{"formula": "TaWGe2Si2", "sg": "P4/mmm", "case": "Si_Ge (q = 0) defect, 24-atom cell", "xc": "DFT (LDA)", "density of states within about 0.4 eV of the Fermi level [states/eV per atom]": 0.252}
{"formula": "ZrCrB", "sg": "P4/nmm", "case": "V_Zr (q = 0) defect, 24-atom cell, from the pure elements", "xc": "DFT-HSE06", "remark": "doubtful: it includes the strain energy of another functional's geometry", "formation energy [eV]": 5.12}